Relaxed structures from a DFT study of these cases:
- C on Ga's site with added H near the interface of Si3N4 on the polar faces of GaN
- C on Ga's site near the interface of Si3N4 on the polar faces of GaN

They can include metastable forms and reference structures, such as a clean host or a free molecule. Learned potentials proposed many of the starting structures, and made any amorphous part.

A periodic cell (CGa74H21N146Si50, charge +2, net moment 1 μB), relaxed in r2SCAN:
292
Lattice="11.4786 0 0 -0.4415 11.4701 0 -0.2932 -0.2245 23.9293" pbc="T T T"
H 7.183 10.297 0.022
N 10.154 1.235 0.44
N 0.029 6.624 0.544
N 9.18 4.403 0.691
N 6.987 1.967 0.814
N 3.835 2.713 0.844
N 0.758 3.565 0.839
N 6.126 4.979 0.77
N 2.166 8.852 0.818
N 10.53 9.632 0.768
N 4.298 11.092 0.786
N 1.683 0.438 0.851
N 3.053 5.771 0.882
N 8.289 7.348 0.922
N 5.256 8.076 0.895
N 7.399 10.4 1.005
Ga 8.734 2.5 1.237
Ga 0.394 1.682 1.344
Ga 1.778 7.026 1.348
Ga 10.123 7.827 1.309
Ga 0.84 10.18 1.345
Ga 9.214 10.975 1.271
Ga 6.518 0.275 1.444
Ga 3.374 0.903 1.447
Ga 5.683 3.174 1.405
Ga 10.946 4.872 1.412
Ga 4.751 6.258 1.408
Ga 2.577 4.077 1.462
Ga 7.839 5.553 1.455
Ga 6.989 8.611 1.548
Ga 3.912 9.339 1.482
N 0.349 1.74 3.338
N 8.79 2.501 3.273
N 10.961 4.827 3.342
N 1.688 7.085 3.35
N 10.094 7.831 3.286
N 0.816 10.12 3.337
N 9.204 10.94 3.269
N 6.525 0.193 3.407
N 3.47 0.943 3.41
N 5.647 3.256 3.377
N 2.565 3.994 3.413
N 7.869 5.542 3.385
N 4.812 6.313 3.389
N 3.903 9.362 3.411
N 6.993 8.608 3.464
Ga 1.677 0.45 3.949
Ga 10.518 9.64 3.868
Ga 10.084 1.235 3.961
Ga 7.007 1.994 3.95
Ga 3.897 2.729 4.026
Ga 0.798 3.508 3.989
Ga 9.205 4.259 3.975
Ga 6.095 5.023 4.017
Ga 3.022 5.799 3.965
Ga -0.056 6.595 3.986
Ga 8.338 7.326 3.989
Ga 5.216 8.078 4.048
Ga 2.118 8.856 3.989
Ga 7.445 10.424 3.976
Ga 4.339 11.153 4.052
N 10.516 9.636 5.832
N 7.007 1.977 5.934
N 9.212 4.26 5.939
N 3.015 5.8 5.941
N 1.675 0.446 5.961
N 10.094 1.206 5.957
N 3.894 2.729 5.988
N 0.801 3.51 5.956
N 6.112 5.026 5.969
N -0.075 6.587 5.962
N 8.334 7.342 5.96
N 5.207 8.095 5.994
N 2.112 8.874 5.965
N 7.457 10.404 5.958
N 4.344 11.152 6.008
Ga 10.096 7.888 6.474
Ga 0.772 10.137 6.482
Ga 9.227 10.887 6.487
Ga 6.563 0.203 6.598
Ga 3.441 0.951 6.619
Ga 0.377 1.736 6.608
Ga 8.759 2.475 6.583
Ga 5.67 3.232 6.589
Ga 2.574 4.018 6.591
Ga 10.971 4.787 6.58
Ga 7.882 5.539 6.555
Ga 4.777 6.291 6.591
Ga 1.715 7.076 6.573
Ga 6.98 8.62 6.558
Ga 3.876 9.372 6.609
N 8.8 2.423 8.544
N 5.674 3.216 8.546
N 10.982 4.858 8.536
N 7.922 5.594 8.498
N 4.787 6.282 8.54
N 1.721 7.088 8.518
N 10.185 8.269 8.537
N 6.961 8.626 8.506
N 6.611 0.151 8.568
N 3.393 0.903 8.581
N 0.387 1.742 8.585
N 2.576 4.012 8.553
N 3.8 9.36 8.555
N 0.398 10.026 8.602
N 9.504 10.613 8.583
C 10.525 9.637 8.657
Ga 9.219 4.281 9.124
Ga -0.032 6.668 9.129
Ga 8.318 7.413 9.106
Ga 5.183 8.08 9.139
Ga 10.15 1.157 9.216
Ga 7.008 1.958 9.196
Ga 3.883 2.726 9.215
Ga 0.832 3.543 9.243
Ga 6.136 5.016 9.154
Ga 3.019 5.787 9.201
Ga 2.042 8.836 9.248
Ga 7.495 10.331 9.219
Ga 4.323 11.122 9.184
Ga 1.62 0.42 9.295
N 9.206 4.337 11.041
N -0.068 6.669 11.032
N 8.367 7.4 11.003
N 10.063 1.204 11.136
N 6.149 4.991 11.099
N 2.999 5.813 11.142
N 5.243 8.054 11.067
N 4.289 11.092 11.111
N 1.693 0.397 11.242
N 6.999 1.963 11.154
N 3.892 2.753 11.161
N 0.824 3.532 11.229
N 2.113 8.863 11.185
N 7.466 10.401 11.168
Ga 10.964 4.88 11.644
Ga 6.481 0.163 11.726
Ga 8.778 2.562 11.695
Ga 7.881 5.627 11.7
Ga 4.8 6.254 11.709
Ga 10.093 7.904 11.721
Ga 6.997 8.592 11.704
Ga 5.667 3.217 11.776
Ga 1.678 7.065 11.826
Ga 3.929 9.287 11.753
Ga 3.479 0.959 11.852
Ga 0.353 1.709 11.853
Ga 2.607 4.054 11.932
N 10.553 9.774 11.878
Ga 9.099 11.037 12.029
Ga 0.972 10.128 12.157
H 3.637 1.077 13.422
H 0.227 1.505 13.385
N 8.962 2.953 13.542
N 6.115 0.035 13.559
N 10.816 5.208 13.571
N 8.107 5.787 13.611
N 5.028 6.103 13.597
N 9.997 7.789 13.615
N 6.988 8.281 13.58
N 1.411 7.153 13.736
N 4.072 8.683 13.736
N 2.954 4.288 13.796
N 5.579 3.138 13.86
N 9.027 0.013 13.978
H 0.003 4.535 13.994
N 1.631 9.836 14.013
H 6.552 3.392 14.075
Si 9.171 4.577 14.073
H 4.275 9.619 14.123
Si 8.391 7.426 14.16
Si 5.501 7.612 14.199
Si -0.193 6.833 14.28
Si 4.56 4.655 14.362
H 0.46 2.655 14.464
Si 2.411 8.339 14.508
H 9.329 10.987 14.533
Si 5.622 1.356 14.614
Si 6.957 11.198 14.649
Si 8.842 1.742 14.739
N 0.557 3.412 15.143
N 7.266 1.399 15.308
Si 2.182 3.912 15.271
Si 0.913 10.607 15.289
N 1.524 0.816 15.517
N 9.217 4.333 15.736
N 10.681 10.644 15.685
N 3.38 2.744 15.842
N 4.665 0.468 15.909
N 10.11 1.846 15.918
N 5.701 7.655 15.905
N 8.474 7.869 15.853
N 6.59 10.179 15.934
N -0.382 6.793 16.016
N 4.715 4.839 16.088
Si 10.628 3.468 16.179
N 2.816 8.037 16.181
Si -0.097 0.806 16.299
Si 3.028 1.186 16.286
H 9.032 5.109 16.359
N 1.958 5.262 16.395
Si 7.043 8.594 16.453
Si 9.808 7.587 16.906
Si 4.387 7.927 16.914
N 1.295 10.027 16.917
Si 5.273 10.868 16.936
Si 4.546 3.347 16.99
H 6.44 2.077 17.089
Si 3.451 5.398 17.208
Si 0.508 5.753 17.164
Si -0.361 10.196 17.314
N 4.253 9.577 17.536
N 11.081 4.214 17.618
Si 2.518 9.166 17.624
N 5.699 2.367 17.732
H 6.813 6.043 17.841
N 2.6 1.356 17.931
N 10.301 8.914 17.946
N -0.141 0.316 18.013
N 9.399 6.431 18.087
N 4.074 6.697 18.109
N 6.855 0.121 18.181
N 3.496 4.004 18.198
N 7.089 8.767 18.16
H 2.062 0.61 18.346
N 0.609 6.751 18.592
H 8.732 2.142 18.684
Si 7.929 5.988 18.8
Si 2.676 2.732 18.942
Si 7.374 10.361 18.892
N 9.647 2.205 19.124
Si 10.065 3.884 19.061
Si 5.913 1.274 19.165
N 8.359 4.424 19.342
N 2.115 8.846 19.349
Si 10.363 0.684 19.426
Si 10.569 6.51 19.376
N 8.982 10.67 19.509
Si 6.505 8.122 19.729
Si 10.111 9.294 19.655
Si 4.282 6.273 19.836
N 4.98 -0.071 19.961
N 1.302 3.025 19.969
Si 1.61 7.265 19.952
N 3.82 2.297 20.123
N 10.934 4.977 20.081
N 5.431 4.899 20.177
N 2.569 5.856 20.277
N 7.502 6.858 20.253
N 9.902 7.766 20.323
N 4.897 7.921 20.282
N 6.643 9.751 20.326
N 6.406 2.47 20.382
Si 7.117 4.036 20.442
N 2.145 0.316 20.512
Si 1.132 4.651 20.616
N -0.026 9.886 20.606
Si 1.72 10.062 20.594
Si 3.778 0.738 20.801
Si 4.9 3.364 20.764
Si 4.783 9.73 20.813
N 10.991 0.935 21.139
Si 1.133 1.595 21.056
H -0.385 10.7 21.121
Si 8.696 7.371 21.475
H 0.167 8.232 21.528
N 0.708 7.367 21.57
N 3.139 9.872 21.689
Si 7.265 10.092 21.924
N 8.364 0.286 22.145
N 7.362 4.303 22.183
N 0.779 4.828 22.327
N 8.211 8.745 22.332
N 4.515 3.636 22.422
N 9.547 6.026 22.37
N 5.534 10.144 22.417
H 7.555 0.835 22.459
N 4.078 0.938 22.48
Si 9.802 1.263 22.487
N 1.674 2.296 22.544
N 10.119 3.036 22.523
H 5.492 6.125 22.576
Si -0.162 6.233 22.642
Si 8.968 4.397 22.837
Si 5.784 4.724 22.943
Si 3.426 2.405 23.047
Si 0.38 3.351 23.041
Si 4.051 10.825 22.96
H 1.941 8.618 23.725
H 10.159 9.387 23.675
H 7.93 7.274 23.84
H 5.002 7.905 23.803

A periodic cell (CGa74H21N146Si50, charge +2, net moment 1 μB), relaxed in r2SCAN:
292
Lattice="11.4786 0 0 -0.4415 11.4701 0 -0.2932 -0.2245 23.9293" pbc="T T T"
H 7.134 10.31 0.016
N 10.156 1.245 0.433
N 0.034 6.618 0.539
N 9.18 4.405 0.687
N 6.985 1.97 0.805
N 3.835 2.715 0.841
N 0.76 3.564 0.835
N 6.123 4.98 0.765
N 2.17 8.848 0.81
N 10.525 9.631 0.784
N 4.297 11.093 0.784
N 1.685 0.444 0.853
N 3.054 5.77 0.871
N 8.278 7.344 0.911
N 5.252 8.075 0.885
N 7.385 10.404 0.994
Ga 8.727 2.509 1.236
Ga 9.186 10.998 1.216
Ga 0.393 1.688 1.345
Ga 1.782 7.021 1.348
Ga 10.113 7.793 1.257
Ga 0.864 10.184 1.302
Ga 6.509 0.285 1.448
Ga 3.382 0.909 1.447
Ga 5.682 3.176 1.403
Ga 10.946 4.861 1.411
Ga 4.749 6.257 1.407
Ga 2.579 4.079 1.461
Ga 7.832 5.546 1.453
Ga 6.981 8.611 1.539
Ga 3.918 9.341 1.481
N 0.347 1.743 3.329
N 8.787 2.504 3.265
N 10.958 4.827 3.336
N 1.687 7.088 3.34
N 10.084 7.821 3.282
N 9.186 10.949 3.266
N 6.519 0.2 3.403
N 3.468 0.946 3.404
N 5.646 3.258 3.372
N 2.564 3.997 3.41
N 7.867 5.541 3.377
N 4.81 6.315 3.384
N 6.987 8.61 3.449
N 3.9 9.366 3.405
N 0.81 10.124 3.359
Ga 10.504 9.64 3.554
Ga 1.678 0.472 3.966
Ga 10.085 1.255 3.968
Ga 7.004 1.998 3.959
Ga 3.897 2.733 4.03
Ga 0.799 3.511 3.995
Ga 9.203 4.263 3.98
Ga 6.091 5.024 4.02
Ga 3.023 5.799 3.974
Ga -0.045 6.585 3.99
Ga 8.314 7.322 3.994
Ga 2.128 8.845 4.002
Ga 7.42 10.42 3.984
Ga 5.213 8.079 4.052
Ga 4.334 11.158 4.058
N 1.69 0.468 5.942
N 10.093 1.23 5.934
N 7.008 1.981 5.936
N 9.213 4.272 5.937
N 3.016 5.804 5.943
N -0.06 6.572 5.938
N 8.326 7.339 5.937
N 2.138 8.867 5.949
N 7.443 10.407 5.937
N 3.9 2.739 5.985
N 0.806 3.505 5.955
N 6.11 5.028 5.966
N 5.222 8.095 5.991
N 4.34 11.155 6.007
Ga 6.553 0.208 6.609
Ga 3.451 0.969 6.632
Ga 0.379 1.733 6.625
Ga 8.758 2.494 6.593
Ga 5.672 3.238 6.6
Ga 2.576 4.022 6.602
Ga 10.979 4.777 6.592
Ga 7.874 5.539 6.566
Ga 4.779 6.294 6.601
Ga 1.717 7.081 6.59
Ga 10.073 7.766 6.568
Ga 6.991 8.624 6.575
Ga 3.897 9.367 6.622
Ga 0.914 10.181 6.598
Ga 9.136 10.985 6.588
N 10.534 9.647 6.661
C 10.526 9.633 8.22
N 8.803 2.427 8.547
N 10.987 4.856 8.54
N 7.922 5.597 8.502
N 4.788 6.286 8.545
N 1.717 7.093 8.527
N 10.16 8.155 8.528
N 6.973 8.629 8.514
N 6.612 0.151 8.571
N 3.394 0.906 8.587
N 0.387 1.734 8.593
N 5.675 3.219 8.55
N 2.576 4.014 8.557
N 3.807 9.358 8.56
N 0.512 10.056 8.569
N 9.422 10.691 8.553
Ga 9.222 4.283 9.132
Ga -0.046 6.686 9.147
Ga 8.347 7.423 9.125
Ga 5.194 8.085 9.148
Ga 10.147 1.13 9.229
Ga 7.011 1.958 9.2
Ga 3.882 2.725 9.222
Ga 0.83 3.536 9.249
Ga 6.14 5.021 9.162
Ga 3.015 5.795 9.208
Ga 7.527 10.339 9.23
Ga 4.326 11.123 9.19
Ga 1.612 0.389 9.308
Ga 2.024 8.856 9.259
N 9.208 4.339 11.047
N 8.363 7.398 11.023
N 6.152 4.991 11.105
N 3.004 5.812 11.147
N -0.059 6.663 11.051
N 5.247 8.054 11.074
N 4.29 11.094 11.117
N 10.068 1.211 11.151
N 7.002 1.963 11.158
N 3.896 2.756 11.167
N 0.828 3.533 11.235
N 2.121 8.86 11.2
N 7.464 10.402 11.182
N 1.701 0.404 11.263
Ga 6.484 0.161 11.729
Ga 8.783 2.564 11.702
Ga 10.968 4.88 11.653
Ga 7.883 5.629 11.71
Ga 4.803 6.255 11.713
Ga 10.097 7.905 11.721
Ga 7 8.595 11.715
Ga 5.671 3.218 11.778
Ga 1.683 7.065 11.835
Ga 3.932 9.285 11.758
Ga 3.485 0.962 11.859
Ga 0.356 1.711 11.865
Ga 2.609 4.055 11.934
N 10.557 9.776 11.892
Ga 9.1 11.041 12.029
Ga 0.98 10.129 12.159
H 3.68 1.093 13.431
H 0.228 1.523 13.399
N 6.116 0.028 13.562
N 8.959 2.954 13.551
N 10.815 5.206 13.581
N 8.104 5.785 13.623
N 5.029 6.102 13.602
N 10.002 7.794 13.622
N 6.99 8.282 13.592
N 1.416 7.148 13.748
N 4.076 8.68 13.746
N 2.958 4.284 13.801
N 5.582 3.138 13.862
N 9.027 0.014 13.985
H 0.004 4.535 14.003
N 1.638 9.834 14.02
H 6.556 3.389 14.079
Si 9.169 4.577 14.081
H 4.279 9.618 14.13
Si 8.398 7.426 14.161
Si 5.505 7.61 14.204
Si -0.193 6.834 14.281
Si 4.564 4.652 14.363
H 0.459 2.659 14.465
Si 2.415 8.336 14.512
H 9.329 10.987 14.536
Si 5.616 1.351 14.607
Si 8.839 1.741 14.743
Si 6.958 11.196 14.651
N 0.56 3.409 15.153
N 7.261 1.397 15.312
Si 2.185 3.909 15.274
Si 0.918 10.606 15.292
N 1.528 0.815 15.52
N 9.218 4.332 15.746
N 10.686 10.643 15.689
N 3.383 2.742 15.849
N 4.666 0.464 15.913
N 10.109 1.845 15.925
N 5.705 7.651 15.912
N 8.479 7.869 15.858
N 6.593 10.177 15.939
N -0.377 6.792 16.021
N 4.721 4.836 16.091
Si 10.629 3.467 16.183
N 2.82 8.036 16.19
Si -0.094 0.807 16.297
Si 3.032 1.183 16.289
H 9.039 5.112 16.366
N 1.963 5.259 16.401
Si 7.047 8.592 16.453
Si 9.813 7.588 16.907
Si 4.392 7.926 16.919
N 1.3 10.031 16.924
Si 5.275 10.866 16.936
Si 4.551 3.345 16.991
H 6.44 2.07 17.084
Si 3.458 5.396 17.209
Si 0.513 5.753 17.163
Si -0.356 10.197 17.315
N 4.259 9.576 17.545
N 11.084 4.214 17.623
Si 2.524 9.166 17.624
N 5.706 2.364 17.735
H 6.815 6.045 17.848
N 2.605 1.353 17.935
N -0.138 0.317 18.014
N 10.308 8.914 17.951
N 9.403 6.434 18.092
N 4.08 6.695 18.113
N 6.862 0.119 18.185
N 3.505 4.004 18.204
N 7.094 8.765 18.163
H 2.061 0.609 18.347
N 0.615 6.749 18.596
H 8.746 2.142 18.66
Si 7.933 5.99 18.802
Si 2.68 2.732 18.94
Si 7.381 10.358 18.891
N 9.646 2.205 19.129
Si 10.069 3.885 19.061
Si 5.924 1.272 19.163
N 8.363 4.426 19.346
Si 10.365 0.684 19.421
Si 10.574 6.51 19.375
N 2.121 8.845 19.353
N 8.987 10.669 19.515
Si 6.508 8.121 19.727
Si 10.119 9.294 19.655
Si 4.286 6.273 19.836
Si 1.617 7.265 19.95
N 4.987 -0.071 19.965
N 1.304 3.024 19.968
N 3.817 2.299 20.13
N 10.937 4.978 20.086
N 5.437 4.9 20.182
N 2.574 5.855 20.28
N 7.507 6.86 20.259
N 9.91 7.767 20.327
N 4.902 7.921 20.286
N 6.649 9.749 20.329
N 6.408 2.47 20.384
Si 7.12 4.036 20.44
N 2.15 0.314 20.515
Si 1.138 4.651 20.611
N -0.02 9.885 20.613
Si 1.725 10.06 20.595
Si 3.782 0.739 20.799
Si 4.902 3.364 20.762
Si 4.789 9.729 20.812
N 10.994 0.938 21.137
Si 1.138 1.595 21.052
H -0.379 10.702 21.123
Si 8.702 7.374 21.473
H 0.173 8.232 21.53
N 0.715 7.368 21.574
N 3.144 9.869 21.693
Si 7.272 10.092 21.923
N 8.368 0.286 22.149
N 7.364 4.304 22.182
N 0.786 4.826 22.325
N 8.226 8.749 22.341
N 4.516 3.638 22.421
N 9.551 6.029 22.374
N 5.541 10.143 22.42
H 7.559 0.835 22.465
N 4.081 0.938 22.48
Si 9.805 1.27 22.471
N 1.675 2.293 22.544
N 10.121 3.039 22.52
H 5.495 6.129 22.575
Si -0.156 6.229 22.631
Si 8.969 4.399 22.833
Si 5.784 4.727 22.937
Si 3.429 2.406 23.043
Si 0.384 3.35 23.036
Si 4.055 10.826 22.956
H 1.953 8.608 23.717
H 10.146 9.382 23.688
H 7.909 7.268 23.828
H 4.993 7.902 23.793

A periodic cell (CGa74H21N146Si50, charge +2, net moment 1 μB), relaxed in r2SCAN:
292
Lattice="11.4786 0 0 -0.4415 11.4701 0 -0.2932 -0.2245 23.9293" pbc="T T T"
H 7.133 10.314 0.01
N 10.157 1.241 0.428
N 0.035 6.613 0.537
N 9.181 4.399 0.684
N 6.988 1.964 0.801
N 3.838 2.712 0.838
N 0.762 3.559 0.831
N 6.125 4.975 0.763
N 2.174 8.843 0.802
N 10.527 9.625 0.782
N 4.3 11.091 0.78
N 1.686 0.44 0.857
N 3.059 5.762 0.863
N 8.279 7.34 0.909
N 5.255 8.069 0.876
N 7.386 10.402 0.987
Ga 8.729 2.502 1.239
Ga 9.186 10.995 1.214
Ga 0.39 1.685 1.342
Ga 1.788 7.013 1.335
Ga 10.114 7.787 1.253
Ga 0.867 10.178 1.294
Ga 3.386 0.906 1.44
Ga 5.686 3.171 1.4
Ga 10.946 4.853 1.405
Ga 7.833 5.54 1.448
Ga 4.753 6.252 1.402
Ga 6.513 0.281 1.451
Ga 2.58 4.073 1.458
Ga 6.982 8.613 1.532
Ga 3.924 9.336 1.47
N 0.34 1.736 3.323
N 8.789 2.493 3.266
N 10.959 4.815 3.328
N 1.694 7.075 3.327
N 10.086 7.811 3.283
N 9.19 10.941 3.256
N 6.525 0.193 3.403
N 3.473 0.941 3.396
N 5.649 3.251 3.368
N 2.564 3.989 3.406
N 7.867 5.532 3.371
N 4.813 6.31 3.379
N 6.989 8.61 3.441
N 3.907 9.359 3.393
N 0.815 10.114 3.361
Ga 10.505 9.634 3.54
Ga 1.679 0.475 3.94
Ga 10.082 1.237 3.987
Ga 7.006 1.991 3.963
Ga 3.901 2.727 4.024
Ga 0.799 3.499 3.991
Ga 9.204 4.252 3.975
Ga 6.092 5.016 4.015
Ga 3.029 5.788 3.968
Ga -0.035 6.568 3.972
Ga 8.304 7.315 3.973
Ga 5.219 8.075 4.047
Ga 2.14 8.829 3.981
Ga 7.432 10.419 4
Ga 4.338 11.15 4.051
N 1.691 0.485 5.925
N 10.088 1.199 5.939
N 7.005 1.977 5.937
N 9.213 4.268 5.93
N 3.022 5.791 5.937
N -0.047 6.547 5.921
N 8.298 7.328 5.921
N 2.153 8.845 5.93
N 7.461 10.406 5.939
N 3.901 2.735 5.979
N 0.806 3.49 5.951
N 6.108 5.021 5.96
N 5.226 8.089 5.986
N 4.334 11.147 5.997
Ga 10.046 7.704 6.484
Ga 0.956 10.196 6.502
Ga 6.549 0.204 6.618
Ga 3.455 0.969 6.621
Ga 0.352 1.723 6.626
Ga 8.756 2.486 6.605
Ga 5.671 3.233 6.599
Ga 2.574 4.01 6.599
Ga 10.979 4.754 6.588
Ga 7.866 5.525 6.56
Ga 4.784 6.29 6.599
Ga 1.728 7.063 6.588
Ga 6.989 8.643 6.577
Ga 3.908 9.36 6.618
N 10.585 9.579 6.703
Ga 9.122 10.986 6.76
C 10.939 9.227 8.061
N 8.739 2.551 8.549
N 5.647 3.245 8.548
N 10.993 4.821 8.539
N 7.917 5.641 8.494
N 4.8 6.291 8.543
N 1.759 7.045 8.527
N 10.338 8.049 8.472
N 6.983 8.67 8.516
N 0.603 9.853 8.502
N 6.475 0.206 8.572
N 3.35 0.909 8.575
N 0.341 1.715 8.593
N 2.568 3.998 8.555
N 3.829 9.349 8.558
N 9.077 11.019 8.614
Ga 9.203 4.33 9.142
Ga 8.31 7.442 9.123
Ga 10.03 1.215 9.247
Ga 6.98 1.984 9.195
Ga 3.875 2.724 9.223
Ga 6.141 5.03 9.163
Ga 3.046 5.762 9.211
Ga 0.026 6.585 9.176
Ga 5.216 8.088 9.15
Ga 7.43 10.452 9.245
Ga 4.275 11.134 9.199
Ga 1.6 0.444 9.309
Ga 0.825 3.508 9.252
Ga 2.111 8.783 9.286
N 8.38 7.422 11.01
N 9.206 4.364 11.06
N 6.157 4.999 11.108
N -0.043 6.649 11.069
N 5.252 8.056 11.078
N 4.262 11.095 11.128
N 1.672 0.385 11.236
N 10.051 1.263 11.183
N 6.987 1.976 11.161
N 3.887 2.746 11.168
N 0.827 3.527 11.239
N 3.016 5.799 11.151
N 2.134 8.841 11.216
N 7.413 10.423 11.21
Ga 6.452 0.182 11.746
Ga 8.76 2.591 11.719
Ga 10.967 4.871 11.675
Ga 7.887 5.648 11.717
Ga 4.809 6.259 11.718
Ga 10.113 7.912 11.72
Ga 7.002 8.617 11.717
Ga 5.66 3.224 11.779
Ga 3.939 9.287 11.777
Ga 3.456 0.955 11.865
Ga 0.336 1.71 11.871
Ga 2.607 4.046 11.94
Ga 1.698 7.046 11.854
N 10.545 9.789 11.879
Ga 9.077 11.062 11.988
Ga 0.971 10.116 12.152
H 3.566 1.078 13.432
H 0.287 1.509 13.407
N 6.092 0.055 13.58
N 8.941 2.971 13.568
N 10.813 5.208 13.597
N 8.105 5.799 13.628
N 5.029 6.107 13.607
N 10.01 7.8 13.621
N 6.994 8.286 13.592
N 2.957 4.288 13.805
N 1.421 7.144 13.76
N 4.081 8.686 13.756
N 5.577 3.144 13.871
N 9.014 0.028 13.98
H -0.001 4.537 14.024
N 1.631 9.832 14.017
H 6.553 3.397 14.075
Si 9.163 4.59 14.097
H 4.283 9.623 14.143
Si 8.406 7.438 14.163
Si 5.511 7.613 14.209
Si -0.191 6.838 14.287
Si 4.562 4.659 14.369
H 0.462 2.66 14.47
Si 2.416 8.339 14.517
H 9.316 10.992 14.519
Si 5.625 1.371 14.638
Si 8.838 1.745 14.747
Si 6.949 11.206 14.651
N 0.561 3.411 15.158
N 7.264 1.405 15.329
Si 2.186 3.912 15.278
Si 0.916 10.608 15.291
N 1.528 0.816 15.526
N 10.685 10.646 15.691
N 9.218 4.345 15.761
N 4.666 0.473 15.929
N 10.11 1.849 15.926
N 3.385 2.746 15.853
N 5.709 7.654 15.916
N 8.484 7.88 15.859
N 6.588 10.182 15.938
N -0.376 6.798 16.026
N 4.719 4.841 16.096
Si 10.628 3.471 16.188
N 2.822 8.039 16.194
Si -0.095 0.809 16.298
Si 3.03 1.187 16.295
H 9.055 5.125 16.384
N 1.963 5.263 16.404
Si 7.049 8.6 16.453
Si 9.815 7.594 16.91
Si 4.395 7.929 16.922
N 1.302 10.032 16.923
Si 5.275 10.87 16.941
Si 4.551 3.35 16.997
H 6.447 2.083 17.093
Si 3.457 5.401 17.213
Si 0.513 5.756 17.167
Si -0.355 10.2 17.316
N 4.26 9.579 17.549
N 11.087 4.216 17.628
Si 2.525 9.169 17.626
N 5.708 2.373 17.74
H 6.816 6.049 17.848
N 2.599 1.358 17.939
N -0.137 0.319 18.016
N 10.312 8.918 17.955
N 9.404 6.438 18.093
N 4.08 6.699 18.116
N 6.865 0.122 18.187
N 3.503 4.008 18.208
N 7.097 8.769 18.163
H 2.05 0.618 18.348
N 0.616 6.751 18.599
H 8.746 2.144 18.661
Si 7.934 5.993 18.802
Si 2.679 2.736 18.943
Si 7.383 10.362 18.893
N 9.647 2.207 19.131
Si 10.07 3.887 19.064
Si 5.926 1.275 19.165
N 8.363 4.428 19.345
Si 10.366 0.686 19.422
Si 10.574 6.513 19.377
N 2.121 8.847 19.354
N 8.988 10.671 19.517
Si 6.51 8.124 19.726
Si 10.121 9.297 19.659
Si 4.288 6.275 19.837
N 4.988 -0.07 19.965
N 1.304 3.027 19.97
Si 1.618 7.267 19.952
N 3.818 2.301 20.129
N 10.937 4.981 20.088
N 5.438 4.901 20.182
N 2.575 5.857 20.282
N 7.507 6.862 20.258
N 9.911 7.769 20.329
N 4.904 7.922 20.286
N 6.651 9.75 20.329
N 6.409 2.471 20.386
Si 7.121 4.038 20.439
N 2.151 0.315 20.514
Si 1.139 4.653 20.612
N -0.019 9.886 20.619
Si 1.726 10.061 20.597
Si 3.783 0.74 20.798
Si 4.903 3.366 20.762
Si 4.791 9.73 20.811
N 10.996 0.938 21.136
Si 1.139 1.595 21.052
H -0.377 10.704 21.127
Si 8.702 7.375 21.473
H 0.173 8.233 21.532
N 0.715 7.368 21.576
N 3.146 9.87 21.693
Si 7.274 10.093 21.922
N 8.369 0.288 22.146
N 7.366 4.304 22.181
N 0.788 4.825 22.325
N 8.226 8.75 22.341
N 4.516 3.639 22.419
N 9.55 6.028 22.374
N 5.543 10.144 22.419
H 7.56 0.835 22.464
N 4.083 0.939 22.478
Si 9.805 1.27 22.471
N 1.677 2.291 22.543
N 10.123 3.039 22.517
H 5.499 6.128 22.575
Si -0.157 6.228 22.629
Si 8.97 4.396 22.831
Si 5.786 4.725 22.936
Si 3.431 2.406 23.041
Si 0.386 3.349 23.033
Si 4.058 10.827 22.954
H 1.955 8.604 23.709
H 10.146 9.376 23.686
H 7.911 7.263 23.826
H 4.997 7.893 23.784
